DFT results

formula & theory & remark & result \\
\hline
conversion of adsorbed Ti(NH$_3$)Cl to adsorbed Ti(HCl)(NH$_2$) on the N/Ti-terminated TiN(100) surface & harmonic transition-state theory on RPBE//rev-vdW-DF2 & - & log10 of the forward rate constant in s⁻¹ at 200 °C -4.3; log10 of the forward rate constant in s⁻¹ at 300 °C -1.2; log10 of the forward rate constant in s⁻¹ at 400 °C 1.0; log10(k$_{rev}$/s⁻¹) at 300 °C 11.3 \\
the reaction SiBrCl2* → SiCl2* + Br* on Si-terminated tetragonal MoSi2(112) & harmonic transition-state theory on RPBE//rev-vdW-DF2 & - & log10 of the forward rate constant in s⁻¹ at 200 °C 6.8; log10 of the forward rate constant in s⁻¹ at 300 °C 7.8; log10 of the forward rate constant in s⁻¹ at 400 °C 8.5; log₁₀(k_−1/s⁻¹), reverse step, per site with θ = 1 for each reacting adsorbate, T = 300 °C 5.9 \\
the reaction HCOOH* → COOH* + H* on Mo(110) & harmonic transition-state theory on RPBE//rev-vdW-DF2 & - & log10 of the forward rate constant in s⁻¹ at 200 °C 11.6; log10 of the forward rate constant in s⁻¹ at 300 °C 12.0; log10 of the forward rate constant in s⁻¹ at 400 °C 12.2; log₁₀(k_−1/s⁻¹), reverse step, per site with θ = 1 for each reacting adsorbate, T = 300 °C 5.9; log10 of the fraction of gas-phase collisions with the surface that lead to reaction at 300 °C -0.4 \\
IrF$_6$* + Al* → IrF$_5$* + AlF* on Ir(111) & harmonic transition-state theory on rev-vdW-DF2 & this method missed its lab check on barriers; the barrier may be too low, as DFT didn't follow the whole path & log10 of the site-normalized forward rate constant in s⁻¹ at unit coverages, 200 °C 11.9; log10 of the site-normalized forward rate constant in s⁻¹ at unit coverages, 300 °C 12.0; log10 of the site-normalized forward rate constant in s⁻¹ at unit coverages, 400 °C 12.1; log₁₀(k_−1/s⁻¹), reverse step, per site with θ = 1 for each reacting adsorbate, T = 300 °C -15.5 \\